Crystal  Functional  Remark  Segregation energy relative to the same defect in bulk NiAl (negative = favourable) [eV]
diffusion of the pair of substitutional In and a vacancy on Ni sites along the Σ5 (310)[001] symmetric tilt grain boundary in CsCl-type NiAl  DFT-PBEsol  not checked against measurements  -2.61